Within rVV10, W3VS7Te (P3m1) is found to have a DOS within ~0.4 eV of EF of 0.183 states/eV per atom, a degree of spin polarisation around EF of -27.31 % and a largest local magnetic moment (spin contribution) of 0.675 μ_B.

W substituting for Ti in NiAs-type TiSe (P63/mmc) (1 in 18) was studied in HSE06, where its substitution energy E_sub equals 3.2 eV.